DFT results

zinc-blende CdSe (F-43m) by DFT (r2SCAN) → highest zone-centre vibration of the computed cell 179.2 cm⁻¹
ordered GaSb0.5P0.5 (P-4m2) by optB88-vdW → highest zone-centre vibration of the computed cell 313.7 cm⁻¹, energy of mixing from GaSb and GaP in the F-43m structure 69.77 meV/atom
ordered Si0.75Ge0.25 (P-4m2) by DFT-PBEsol → highest zone-centre vibration of the computed cell 486.0 cm⁻¹
Ge2BiSbTe2Se3 (Cm) by SevenNet-0 (machine-learned potential) → highest zone-centre vibration of the computed cell 168.7 cm⁻¹
CsO3Cl (R3m) by DFT-PBE → highest zone-centre vibration of the computed cell 899.7 cm⁻¹
Ga2LuScO6 (Cm) by MACE-MPA-0 (machine-learned potential) → highest zone-centre vibration of the computed cell 703.4 cm⁻¹, energy of mixing from GaLuO3 and GaScO3 in the Cm structure -16.43 meV/atom
Cd3F2Br2Cl2 (Fmmm) by DFT-PBEsol → highest zone-centre vibration of the computed cell 480.7 cm⁻¹
HfZrTiSiO8 (I-4m2) by DFT-PBE → highest zone-centre vibration of the computed cell 927.8 cm⁻¹, energy of mixing from HfZrSi2O8 and HfZrTi2O8 in the I-4m2 structure 7.278 meV/atom, hole mass (harmonic mean over directions) 4.630 m_e